{"formula": "cubic diamond (carbon)", "case": "S substitutional (S_C), charge +1, spin 1/2, about C3v symmetry, nucleus: C with 4 C at 1.54 to 1.56 Å, 2.83 Å from the atom with the most spin, mean of 3 alike", "xc": "HSE06", "isotropic HFCC for ¹³C [MHz]": 12.1, "¹³C anisotropic hyperfine parameter b (A∥ = a + 2b) [MHz]": 0.92, "spin-up minus spin-down electron count in the atom's Voronoi cell [electrons]": 0.006, "Ns↑ − Ns↓ in the atom's PAW sphere [electrons]": 0.001}
{"formula": "4H-silicon carbide", "case": "complex formed by a Mg-on-Si substitution and Si on the C site (Mg_Si–Si_C), 4H polytype, charge +1, spin 1/2, on the hexagonal site of Si and the quasi-cubic site of C, about Cs symmetry, nucleus: C with 4 Si at 1.88 to 1.90 Å, 3.24 Å from the atom with the most spin, mean of 2 alike", "xc": "DD-PBE0 on HSE06 geometries", "remark": "this charge is never the stable one", "isotropic HFCC for ¹³C [MHz]": 20.7, "¹³C anisotropic hyperfine parameter b (A∥ = a + 2b) [MHz]": 6.27, "spin-up minus spin-down electron count in the atom's Voronoi cell [electrons]": 0.060}